Calculated properties

r²SCAN run on CdZn₄O₅ [I4/mmm], +2% (001) biaxial strain finished: calculated direct gap Eg,dir = 1.982 eV